Relaxed structures from a DFT study of interstitial In near the interface of amorphous HfO2 on amorphous In3GaZn2O8

They can include metastable forms and reference structures, such as a clean host or a free molecule. Learned potentials proposed many of the starting structures, and made any amorphous part.

A periodic cell (Ga10Hf40In31O160Zn20, charge +2, net moment 1 μB), relaxed in r2SCAN:
261
Lattice="11 0 0 0 11 0 0 0 26.6804" pbc="T T T"
In 1.778 9.165 0.345
O 4.375 5.603 0.38
O 5.18 10.87 0.515
Ga 0.846 4.031 0.775
O 3.537 8.161 0.759
In 9.587 1.837 0.984
O 10.509 5.329 0.96
Zn 5.13 1.767 1.123
O 0.469 7.685 1.183
O 7.014 5.218 1.482
Zn 6.944 7.309 1.506
O 8.89 7.291 1.646
O 7.382 9.618 1.586
O 0.57 2.572 1.937
In 9.609 9.334 1.882
O 0.713 10.124 1.939
O 1.954 4.973 2.034
In 4.888 9.431 2.041
In 1.838 0.897 2.084
In 3.679 6.405 2.154
O 3.58 2.079 2.406
In 8.898 5.22 2.382
Zn 7.259 0.328 2.499
O 9.265 0.364 2.5
O 6.44 2.193 2.546
Zn 5.946 4.045 2.546
Ga 0.771 6.385 2.486
O 9.137 3.153 2.765
O 5.4 7.521 2.797
O 3.136 10.332 2.958
Zn 3.044 3.693 3.349
O 2.163 7.261 3.361
O 4.594 4.939 3.527
O 5.764 10.629 3.631
O 10.534 5.84 3.725
Zn 4.252 0.81 3.837
In 1.569 9.169 3.781
O 10.293 9.038 3.939
Zn 7.787 2.413 3.997
In 10.989 3.368 3.987
O 0.727 1.232 4.224
O 7.891 5.596 4.245
In 9.976 0.094 4.546
In 5.763 6.544 4.702
In 9.249 7.325 4.714
O 8.017 0.64 4.93
O 1.861 3.816 4.857
O 7.285 8.048 4.915
In 6.646 9.886 5.402
O 3.522 1.357 5.467
O 9.762 3.603 5.632
O 7.028 3.061 5.659
O 3.864 6.873 5.763
O 1.878 9.167 5.834
Ga 8.061 4.617 5.852
In 1.557 1.339 6.202
In 2.599 5.233 6.225
O 6.294 5.439 6.362
O 4.748 9.691 6.406
O 10.724 0.094 6.514
O 9.874 8.008 6.558
Ga 3.397 8.42 6.627
Ga 4.242 0.414 6.893
Zn 5.46 3.554 6.859
In 7.62 1.429 6.952
Zn 0.315 9.212 6.978
O 7.505 10.362 7.226
O 5.563 1.554 7.411
O 8.81 5.375 7.386
O 0.968 5.585 7.409
O 3.777 4.168 7.503
In 10.53 4.024 7.659
O 2.692 0.382 7.85
O 0.831 2.344 7.904
Ga 9.092 7.118 7.917
O 9.052 2.345 8.077
Zn 6.42 6.031 8.151
O 2.948 8.102 8.426
In 10.308 0.613 8.541
O 7.495 7.593 8.727
O 6.33 4.052 8.776
Zn 1.355 6.719 8.945
O 0.5 9.785 8.858
In 7.013 9.714 9.107
Zn 2.091 2.062 9.346
O 10.352 7.054 9.26
Zn 5.407 1.333 9.422
In 4.323 4.455 9.543
In 2.603 9.962 9.461
O 4.918 10.407 9.57
O 7.27 1.184 9.716
O 5.304 6.4 9.747
O 9.051 10.06 9.708
In 7.991 3.346 9.762
O 9.989 4.284 9.773
O 3.971 2.453 9.871
O 2.638 5.671 10.131
Ga 10.472 8.818 10.234
O 10.413 1.27 10.483
In 3.709 7.396 10.601
O 2.265 0.546 10.732
O 1.268 7.958 10.686
Ga 9.728 5.947 10.754
In 6.941 7.093 11.034
O 1.62 3.044 11.121
O 6.589 9.126 11.141
In 8.551 0.582 11.249
O 7.942 5.287 11.152
O 9.099 7.692 11.313
O 3.465 9.19 11.532
Ga 5.088 10.153 11.544
In 10.584 3.098 11.581
Zn 0.708 0.415 11.805
O 8.473 2.719 11.779
In 3.518 1.99 11.909
O 4.024 4.133 12.029
In 2.005 4.886 12
O 10.748 9.73 12.01
O 10.822 5.299 12.13
O 5.386 0.934 12.194
O 5.2 6.88 12.448
In 1.308 8.41 12.712
Zn 8.064 4.269 12.893
O 8.036 10.716 13.03
O 10.76 1.53 13.115
In 9.072 8.815 13.083
Ga 4.963 5.195 13.158
O 2.142 6.512 13.37
O 2.597 1.06 13.551
O 5.172 9.893 13.627
O 1.175 3.919 13.826
O 6.395 4.252 13.764
O 10.656 7.625 13.902
O 7.617 7.715 14.02
Zn 5.751 8.059 13.975
Hf 6.307 0.498 14.123
Hf 0.051 5.692 14.305
Zn 3.367 10.428 14.257
O 9.242 4.683 14.38
O 2.236 8.888 14.529
Zn 9.723 0.769 14.64
Hf 1.135 2.098 14.6
O 4.288 5.382 14.905
O 5.206 2.052 15.032
Hf 2.993 6.988 15.235
O 7.99 0.66 15.311
O 0.386 10.95 15.304
Zn 8.26 6.823 15.547
O 10.429 2.49 15.68
Hf 5.774 4.059 15.717
O 4.741 8.04 15.676
O 1.523 5.681 15.872
O 2.441 2.399 16.137
O 5.79 10.847 16.114
O 10.027 6.133 16.199
Hf 9.261 3.974 16.345
O 3.072 10.77 16.294
O 7.461 2.993 16.351
O 6.88 5.613 16.389
Hf 1.362 9.808 16.537
Hf 4.275 1.355 16.731
O 2.1 7.875 16.889
O 7.504 8.111 17.009
Hf 5.643 9.062 17.146
Hf 7.684 1.085 17.222
O 4.58 3.519 17.277
O 0.078 4.23 17.587
Hf 0.634 6.453 17.591
O 9.358 10.846 17.572
Hf 1.931 3.362 17.809
O 10.687 8.377 17.755
O 8.648 4.831 18.144
O 5.821 1.414 18.201
O 9.13 2.246 18.227
Hf 8.77 8.992 18.346
Hf 7.082 6.121 18.357
O 5.31 7.461 18.471
O 7.07 10.212 18.507
O 1.125 10.654 18.531
O 3.272 1.96 18.62
O 4.417 9.965 18.592
O 2.267 5.039 18.799
O 0.799 2.212 19.107
Hf 10.256 0.764 19.194
O 6.032 4.822 19.326
Hf 5.135 3.09 19.355
Hf 9.985 3.864 19.372
O 1.921 7.516 19.403
O 10.771 6.014 19.532
O 8.373 7.312 19.487
Hf 3.889 8.236 19.636
In 0.471 8.933 19.761
Hf 2.405 0.795 20.048
O 9.495 9.961 20.036
Hf 5.932 10.97 20.073
O 6.715 2.244 20.377
O 4.376 1.094 20.71
O 9.614 2.181 20.695
O 8.654 4.662 20.701
Hf 1.673 5.807 20.652
O 3.779 6.676 20.923
O 2.592 9.87 20.893
O 0.45 4.095 21.012
O 5.138 9.179 20.997
O 0.467 0.444 21.051
O 4.343 3.709 21.167
Hf 9.406 6.431 21.217
O 7.181 10.76 21.576
O 2.239 1.972 21.761
Hf 7.546 3.327 21.816
Hf 0.233 2.402 21.976
O 0.282 6.829 21.969
O 8.066 7.661 22.095
Hf 4.543 5.412 22.338
O 6.555 5.075 22.433
Hf 1.071 9.993 22.385
O 2.356 5.47 22.555
Hf 4.145 2.122 22.659
Hf 8.245 9.578 22.663
Hf 4.165 9.034 22.782
O 10.278 9.363 23.008
O 6.228 2.286 23.142
O 9.043 5.494 23.11
O 2.243 8.465 23.056
O 8.915 2.693 23.235
O 4.11 10.998 23.166
O 5.131 7.308 23.362
O 4.131 3.959 23.678
Hf 7.336 6.579 23.824
Hf 1.412 6.701 23.811
O 0.881 0.282 23.914
O 0.433 3.079 23.853
O 8.694 0.029 24.189
O 7.41 8.698 24.301
O 3.237 1.83 24.607
Hf 9.715 4.214 24.589
Hf 7.517 1.697 24.656
O 6.144 0.186 24.914
O 4.017 9.137 24.939
O 0.067 5.797 25.02
O 2.949 6.202 24.999
Hf 10.354 10.181 25.003
O 5.859 5.688 25.057
Hf 4.151 0.102 25.317
Hf 1.23 1.844 25.329
O 0.556 8.452 25.333
O 8.082 3.458 25.521
O 8.503 6.172 25.507
Hf 3.913 4.182 25.643
Hf 4.587 7.251 25.685
O 10.627 3.095 26.215
Hf 7.184 9.898 26.197
O 10.87 0.577 26.295
O 5.358 2.986 26.334
O 2.195 3.424 26.337
Zn 6.794 4.594 26.373
Hf 10.101 7.031 26.423
O 9.231 9.112 26.356
O 2.438 0.233 26.565
O 7.969 0.903 26.612
O 6.159 8.151 26.6

A periodic cell (Ga10Hf40In31O160Zn20, charge +3), relaxed in r2SCAN:
261
Lattice="11 0 0 0 11 0 0 0 26.6804" pbc="T T T"
O 4.31 5.584 0.385
In 1.804 9.175 0.375
O 5.155 10.891 0.506
Ga 0.861 4.081 0.808
O 3.581 8.172 0.775
In 9.57 1.851 0.966
O 10.518 5.369 0.954
Zn 5.114 1.778 1.143
O 0.496 7.688 1.151
O 7.021 5.231 1.463
Zn 6.957 7.334 1.483
O 7.358 9.621 1.516
O 8.903 7.32 1.614
O 0.573 2.59 1.924
In 9.608 9.358 1.864
O 0.713 10.132 1.944
In 1.819 0.913 2.127
O 1.945 4.988 2.094
In 4.902 9.447 2.051
In 3.678 6.404 2.182
O 3.575 2.089 2.415
In 8.902 5.246 2.374
Zn 7.251 0.324 2.469
O 9.247 0.376 2.477
O 6.46 2.201 2.522
Zn 5.965 4.057 2.539
Ga 0.768 6.42 2.494
O 9.137 3.171 2.743
O 5.418 7.52 2.774
O 3.139 10.341 2.953
Zn 3.057 3.693 3.386
O 2.163 7.298 3.352
O 4.608 4.938 3.528
O 5.778 10.639 3.622
O 10.527 5.869 3.723
Zn 4.259 0.812 3.837
In 1.567 9.196 3.799
O 10.285 9.053 3.926
Zn 7.794 2.418 3.987
In 10.99 3.384 3.976
O 0.727 1.231 4.205
O 7.888 5.607 4.233
In 9.972 0.101 4.544
In 5.775 6.552 4.697
In 9.248 7.341 4.723
O 8.02 0.65 4.923
O 1.857 3.798 4.883
O 7.286 8.065 4.893
In 6.653 9.897 5.406
O 3.523 1.369 5.456
O 7.028 3.07 5.646
O 9.76 3.605 5.617
O 3.867 6.875 5.749
Ga 8.061 4.624 5.842
O 1.882 9.168 5.842
In 1.56 1.375 6.193
In 2.603 5.238 6.236
O 6.3 5.449 6.358
O 4.748 9.7 6.391
O 10.739 0.109 6.504
O 9.868 8.032 6.562
Ga 3.406 8.42 6.623
Ga 4.24 0.423 6.881
In 7.621 1.44 6.947
Zn 5.464 3.561 6.854
Zn 0.321 9.223 6.982
O 7.515 10.372 7.224
O 5.564 1.558 7.401
O 8.822 5.388 7.366
O 0.964 5.598 7.402
O 3.782 4.169 7.505
In 10.53 4.033 7.651
O 2.693 0.399 7.841
O 0.834 2.359 7.904
Ga 9.094 7.127 7.918
O 9.055 2.354 8.07
Zn 6.417 6.039 8.149
O 2.958 8.105 8.424
In 10.314 0.619 8.53
O 7.494 7.598 8.726
O 6.334 4.059 8.767
Zn 1.35 6.715 8.948
O 0.508 9.789 8.86
In 7.021 9.72 9.104
Zn 2.099 2.068 9.342
O 10.351 7.062 9.262
Zn 5.408 1.329 9.409
In 2.612 9.973 9.446
In 4.33 4.455 9.546
O 4.92 10.401 9.566
O 7.27 1.181 9.704
O 5.303 6.404 9.748
O 9.059 10.059 9.706
In 7.992 3.351 9.753
O 9.991 4.293 9.766
O 3.981 2.451 9.874
O 2.64 5.666 10.127
Ga 10.478 8.821 10.235
O 10.419 1.266 10.471
In 3.7 7.404 10.579
O 2.276 0.546 10.725
O 1.279 7.947 10.688
Ga 9.729 5.951 10.755
In 6.942 7.1 11.027
O 1.625 3.04 11.122
O 7.941 5.292 11.144
O 6.605 9.139 11.148
In 8.553 0.583 11.236
O 9.101 7.692 11.32
O 3.47 9.185 11.545
Ga 5.091 10.147 11.537
In 10.588 3.096 11.558
Zn 0.714 0.406 11.787
O 8.479 2.719 11.763
In 3.527 1.982 11.909
O 4.022 4.127 12.029
In 2.007 4.883 11.997
O 10.761 9.721 12.013
O 10.823 5.297 12.131
O 5.392 0.915 12.206
O 5.213 6.878 12.453
In 1.315 8.396 12.715
Zn 8.068 4.268 12.875
O 8.069 10.738 13.04
O 10.755 1.523 13.094
Ga 4.966 5.193 13.148
In 9.083 8.812 13.088
O 2.139 6.497 13.39
O 2.589 1.04 13.542
O 5.178 9.877 13.647
O 6.396 4.234 13.742
O 1.169 3.908 13.825
O 10.664 7.614 13.911
Zn 5.749 8.04 13.985
Hf 6.32 0.463 14.13
O 7.623 7.743 14.051
Zn 3.367 10.412 14.237
Hf 0.051 5.677 14.304
O 9.232 4.68 14.377
O 2.234 8.874 14.547
Zn 9.695 0.748 14.586
Hf 1.119 2.081 14.576
O 4.293 5.364 14.902
O 5.208 2.021 15.016
Hf 2.991 6.961 15.252
O 0.351 10.922 15.287
O 8.002 0.564 15.356
Zn 8.264 6.803 15.543
O 10.412 2.465 15.659
Hf 5.781 4.029 15.686
O 4.737 8.015 15.695
O 1.529 5.639 15.894
O 2.446 2.399 16.105
O 5.786 10.828 16.14
O 10.024 6.12 16.202
O 7.456 2.937 16.335
Hf 9.242 3.944 16.327
O 3.053 10.77 16.293
O 6.886 5.574 16.375
Hf 1.353 9.79 16.496
Hf 4.271 1.342 16.708
O 2.082 7.854 16.905
O 7.505 8.064 17.038
Hf 7.672 1.04 17.239
Hf 5.643 9.034 17.163
O 4.605 3.505 17.264
O 0.049 4.2 17.565
Hf 0.61 6.437 17.591
Hf 1.907 3.387 17.744
O 9.324 10.788 17.686
O 10.672 8.35 17.8
O 8.618 4.78 18.139
O 5.797 1.38 18.21
O 9.133 2.208 18.219
Hf 7.05 6.069 18.349
Hf 8.758 8.908 18.387
O 5.292 7.443 18.494
O 1.063 10.686 18.488
O 3.251 1.995 18.589
O 4.421 9.944 18.595
O 7.069 10.16 18.561
O 2.243 5.045 18.772
O 0.775 2.21 19.079
Hf 10.247 0.751 19.218
Hf 5.104 3.067 19.335
Hf 9.976 3.829 19.358
O 6.011 4.789 19.369
O 1.862 7.514 19.45
O 10.748 5.936 19.512
O 8.335 7.228 19.49
Hf 3.86 8.23 19.65
In 0.543 8.996 19.786
Hf 2.334 0.855 19.97
Hf 5.907 10.967 20.076
O 9.619 9.719 20.175
O 6.662 2.184 20.38
Hf 1.641 5.768 20.643
O 4.304 1.059 20.722
O 9.56 2.142 20.69
O 8.639 4.608 20.688
O 2.392 9.87 20.676
O 3.793 6.632 20.876
O 0.408 0.417 21.05
O 5.022 9.231 21.042
O 4.248 3.665 21.147
O 0.419 4.04 21.053
Hf 9.399 6.384 21.188
O 7.248 10.661 21.509
O 2.149 1.824 21.836
Hf 7.533 3.29 21.783
O 0.277 6.948 21.839
Hf 0.102 2.374 22.064
O 8.128 7.662 22.064
Hf 4.556 5.391 22.289
O 6.554 5.032 22.409
O 2.323 5.521 22.537
Hf 8.495 9.579 22.514
Hf 1.47 10.351 22.517
Hf 4.087 2.134 22.65
O 2.335 8.51 22.947
Hf 4.272 8.95 22.899
O 10.594 9.524 22.943
O 6.194 2.233 23.105
O 9.049 5.504 23.087
O 8.97 2.686 23.177
O 3.617 10.904 23.168
O 5.237 7.243 23.344
O 4.093 3.971 23.629
Hf 7.356 6.6 23.821
Hf 1.414 6.801 23.766
O 0.811 0.56 23.946
O 0.445 3.201 23.881
O 8.744 0.024 24.095
O 7.587 8.701 24.216
Hf 7.529 1.652 24.6
Hf 9.726 4.265 24.587
O 3.31 1.897 24.667
O 6.108 0.137 24.817
O 2.955 6.321 24.926
O 0.062 5.892 24.974
O 4.123 9.126 24.978
Hf 10.415 10.239 24.965
O 5.843 5.627 25.073
O 0.636 8.542 25.311
Hf 4.129 0.115 25.367
Hf 1.215 1.958 25.395
O 8.078 3.424 25.44
O 8.515 6.132 25.506
Hf 3.98 4.141 25.617
Hf 4.596 7.202 25.752
Hf 7.225 9.865 26.104
O 10.615 3.158 26.236
O 10.868 0.63 26.309
O 5.393 2.969 26.342
O 2.212 3.526 26.349
O 9.279 9.145 26.321
Zn 6.862 4.577 26.361
Hf 10.112 7.069 26.407
O 7.974 0.874 26.524
O 6.26 8.098 26.484
O 2.427 0.245 26.56

A periodic cell (Ga10Hf40In31O160Zn20, net moment 1 μB), relaxed in r2SCAN:
261
Lattice="11 0 0 0 11 0 0 0 26.6804" pbc="T T T"
O 4.355 5.692 0.345
In 1.753 9.224 0.342
O 5.116 10.986 0.529
O 3.502 8.209 0.733
Ga 0.78 4.111 0.783
O 10.39 5.33 0.834
In 9.57 1.865 1.002
Zn 5.079 1.873 1.145
O 0.482 7.662 1.13
O 6.976 5.285 1.435
Zn 6.908 7.369 1.48
O 7.39 9.677 1.527
O 8.86 7.342 1.553
O 0.514 2.62 1.88
In 9.584 9.384 1.855
O 0.669 10.155 1.897
O 1.91 5.038 2.025
In 4.858 9.485 2.006
In 1.784 0.955 2.092
In 3.673 6.456 2.151
In 8.867 5.263 2.339
O 3.523 2.158 2.381
Zn 7.234 0.392 2.454
O 9.233 0.401 2.488
Ga 0.781 6.466 2.519
O 6.396 2.247 2.555
Zn 5.971 4.113 2.576
O 9.094 3.199 2.743
O 5.392 7.579 2.767
O 3.111 10.396 2.898
Zn 3.017 3.751 3.363
O 2.17 7.344 3.353
O 4.573 4.986 3.505
O 5.751 10.673 3.576
O 10.508 5.859 3.678
Zn 4.25 0.877 3.772
In 1.541 9.254 3.76
O 10.266 9.049 3.907
Zn 7.769 2.453 3.994
In 10.951 3.417 3.972
O 0.698 1.274 4.173
O 7.857 5.593 4.217
In 9.957 0.109 4.528
In 5.769 6.567 4.682
In 9.242 7.353 4.716
O 7.997 0.681 4.912
O 1.833 3.82 4.872
O 7.282 8.065 4.887
In 6.648 9.915 5.334
O 3.501 1.378 5.413
O 9.74 3.638 5.637
O 7.012 3.097 5.669
O 3.858 6.862 5.677
O 1.895 9.246 5.795
Ga 8.056 4.652 5.858
In 1.541 1.387 6.15
In 2.591 5.25 6.213
O 6.311 5.491 6.375
O 4.757 9.692 6.35
O 10.742 0.098 6.488
Ga 3.398 8.418 6.516
O 9.919 7.975 6.575
Ga 4.215 0.405 6.802
Zn 5.453 3.584 6.822
In 7.605 1.431 6.922
Zn 0.34 9.214 6.936
O 7.506 10.354 7.18
O 5.537 1.542 7.355
O 8.821 5.349 7.436
O 0.972 5.571 7.433
O 3.77 4.161 7.486
In 10.546 4.002 7.641
O 2.704 0.386 7.838
O 0.828 2.316 7.915
Ga 9.201 7.066 7.948
O 9.038 2.329 8.073
Zn 6.427 6.062 8.17
O 2.924 8.064 8.27
In 10.308 0.61 8.49
O 6.317 4.084 8.766
O 7.589 7.544 8.764
Zn 1.501 6.727 8.916
O 0.459 9.739 8.855
In 7.003 9.62 9.014
Zn 5.364 1.262 9.304
Zn 2.158 1.967 9.293
O 10.479 7.065 9.336
In 2.582 9.849 9.364
In 4.332 4.464 9.507
O 4.917 10.299 9.566
O 7.207 1.176 9.697
In 7.963 3.316 9.726
O 8.998 10.049 9.65
O 9.99 4.249 9.765
O 5.308 6.47 9.791
O 4.008 2.429 9.868
O 2.691 5.646 10.171
Ga 10.354 8.845 10.18
O 10.398 1.154 10.467
O 2.35 0.409 10.708
Ga 9.74 5.89 10.744
O 1.72 8.087 10.67
In 3.766 7.388 10.873
In 6.97 7.072 11.049
O 1.638 2.929 11.092
In 8.472 0.513 11.201
O 7.954 5.238 11.173
O 6.75 9.161 11.173
O 9.117 7.635 11.323
Ga 5.231 10.162 11.45
In 10.586 3.001 11.487
Zn 0.739 0.318 11.716
O 8.476 2.637 11.724
In 3.575 1.888 11.874
O 10.788 9.603 11.945
In 2.058 4.762 11.962
O 3.754 9.213 12.014
O 4.062 4.014 12.068
O 10.885 5.242 12.085
O 5.455 0.816 12.334
O 5.256 6.769 12.537
In 1.292 8.28 12.696
Zn 8.008 4.15 12.845
O 10.866 1.495 13.046
In 9.089 8.736 13.115
O 8.218 10.758 13.118
Ga 4.977 5.073 13.198
O 2.275 6.435 13.329
O 2.675 0.975 13.533
O 1.266 3.853 13.826
O 6.399 4.132 13.844
Zn 3.549 10.245 13.784
O 10.696 7.474 13.878
O 7.653 7.579 14.039
O 5.473 9.796 14.012
Zn 5.774 7.912 14.067
Hf 10.989 5.484 14.19
Hf 6.435 0.432 14.253
O 9.301 4.324 14.265
Zn 9.729 0.689 14.436
O 2.321 8.767 14.512
Hf 1.208 2.007 14.555
O 4.244 5.24 14.945
O 0.461 10.91 15.145
O 5.234 1.951 15.154
Hf 2.96 6.817 15.234
O 8.14 0.533 15.45
O 10.492 2.328 15.649
Zn 8.205 6.778 15.627
Hf 5.756 3.94 15.774
O 1.45 5.62 15.823
O 4.669 7.856 15.797
O 9.897 5.821 16.016
O 3.405 10.699 16.03
Hf 1.693 9.869 16.142
O 2.432 2.231 16.211
Hf 9.266 3.73 16.307
O 7.432 2.857 16.45
O 6.826 5.521 16.404
O 6 10.867 16.386
Hf 4.362 1.252 16.849
O 1.833 7.881 17.004
O 7.481 8.019 17.094
Hf 5.577 8.983 17.184
Hf 7.726 0.919 17.331
O 4.508 3.461 17.351
Hf 0.304 6.12 17.447
O 10.207 7.899 17.548
O 0.095 4.04 17.558
Hf 2.072 3.306 17.834
O 9.329 10.654 17.881
O 8.745 4.793 18.106
O 9.237 2.14 18.229
O 1.241 10.683 18.239
O 5.897 1.357 18.392
Hf 7.082 5.992 18.359
O 4.252 9.868 18.53
O 5.39 7.483 18.607
In 0.73 8.746 18.634
Hf 8.66 8.812 18.566
O 3.339 1.897 18.716
O 2.143 5.147 18.694
O 7.008 10.051 18.701
O 0.904 2.144 19.08
Hf 10.469 0.698 19.201
O 6.037 4.736 19.328
Hf 10.034 3.733 19.426
Hf 5.142 3.027 19.487
O 10.763 5.977 19.533
O 8.212 7.155 19.636
Hf 4.019 8.286 19.832
O 10.188 9.231 20.049
O 1.819 7.853 20.069
Hf 6.083 0.063 20.224
Hf 2.494 0.747 20.196
O 6.754 2.272 20.551
Hf 1.606 5.76 20.619
O 9.789 2.009 20.688
O 8.653 4.537 20.655
O 3.776 6.463 20.684
O 4.447 1.113 20.813
O 0.57 0.202 20.958
O 0.451 4.033 21.033
O 2.765 9.885 21.046
O 5.237 9.259 21.126
O 4.292 3.725 21.202
Hf 9.35 6.355 21.217
O 7.587 10.767 21.419
Hf 0.748 9.175 21.579
O 2.232 1.973 21.775
O 0.166 7.034 21.94
Hf 7.51 3.458 21.984
Hf 0.233 2.196 22.163
O 8.134 7.65 22.169
O 6.455 5.191 22.406
Hf 4.439 5.541 22.35
O 2.278 5.633 22.53
Hf 4.12 2.228 22.739
Hf 3.945 9.259 22.836
Hf 8.214 9.555 22.789
O 10.229 9.416 22.923
O 8.916 5.349 23.029
O 2.03 8.586 23.051
O 4.197 0.163 23.234
O 6.185 2.38 23.233
O 8.916 2.621 23.251
O 4.821 7.418 23.296
O 4.044 4.08 23.687
O 0.551 0.696 23.753
O 0.436 3.307 23.823
Hf 7.303 6.589 23.842
Hf 1.373 6.805 23.885
O 7.225 8.661 24.304
O 8.635 10.947 24.302
O 3.184 1.936 24.634
Hf 9.708 4.254 24.614
Hf 7.517 1.715 24.704
O 6.143 0.211 24.923
O 3.862 9.266 24.949
Hf 10.49 10.256 24.86
O 5.789 5.811 25.006
O 10.975 5.886 24.956
O 2.86 6.28 25.047
Hf 1.14 1.908 25.32
O 0.564 8.489 25.305
Hf 4.13 0.225 25.377
O 7.974 3.559 25.434
O 8.481 6.234 25.428
Hf 3.815 4.269 25.658
Hf 4.527 7.369 25.666
O 10.537 3.083 26.158
O 9.249 9.158 26.246
Hf 7.237 9.934 26.163
O 10.842 0.575 26.279
O 5.269 3.063 26.317
O 2.088 3.557 26.298
Zn 6.68 4.635 26.353
Hf 10.057 7.119 26.41
O 2.364 0.316 26.507
O 7.919 1 26.628
O 6.084 8.256 26.593
